Computed values

Task: estimate the rev-vdW-DF2 result for the band of the antisymmetric C-H stretch of CH3 bonded to N (the lower in wavenumber of 2 such; 5 modes per cell) at the reacting site after the step B-O-H* + Hf(NMe2)4 → B-O-Hf(NMe2)3* + HNMe2 (earlier: BCl3 binds at O-H and loses Cl as HCl, then H2O replaces the grafted group's Cl with OH, releasing HCl (twice)) on α-cristobalite SiO2(101) with 4.9 single silanols per nm² (1.6 nm² cell) (remark: not checked against measurements; the product may have lower forms).
Answer: infrared intensity (per cell, field normal to the surface) 62 km/mol